compound  space group  case  theory  remark  E_vac − E_CBM [eV]
Li2SeI6  R-3  sheet, 1 layer  r2SCAN+D4  -  4.5
SiC (carborundum)  -  two-dimensional structure  hybrid DFT (HSE06)  -  2.1
Hg₂CdSTe₂(100)  Imm2  6.7 Å thin film  HISS+SOC  -  4.2
Ga6Te4SeS  Cm  sheet, 2 layers  r2SCAN+D3(BJ)  doubtful  3.8
ScAsSe(001)  Pnma  18.1 Å thin film  DFT-PBEsol  -  4.3
Mg3Bi2  R-3c  (0001) surface, 14.3 Å film  DFT-PBEsol  -  4.7
ullmannite-type BiIrTe(001)  -  6.5 Å thin film  hybrid DFT (HSE06)  -  4.2
BaCuAs  I41md  (110) surface, 6.2 Å film  DFT (r2SCAN)  -  2.3
ZnHgBe₂S₄(010)  Cm  5.5 Å thin film  hybrid DFT (HSE06)  -  3.4
GaAuBrI₃  P1  two-dimensional structure, 2-layer-thick film  HSE06+D3(BJ)  doubtful  4.2
magnesium metasilicate post-perovskite(110)  -  7.7 Å thin film  DFT-PBEsol  -  3.2
Zn₂MgS₂Te(010)  Imm2  10.2 Å thin film  hybrid DFT (HSE06)  -  3.4
SnLi₂K₂Te₄  -  (110)-oriented slab, with a thickness of about 9 Å, orientation given in the ordered crystal's own axes  DFT-PBEsol  -  4.1
KAuSe  Cmcm  (010) surface, 4.1 Å film  optPBE-vdW  -  2.3
Sr₂AsCl(112̄0)  R3̄m  6.7 Å thin film  DFT (LDA)  -  2.7
InAlBP3  Imm2  (010) surface, 9.2 Å film  TASK  -  4.8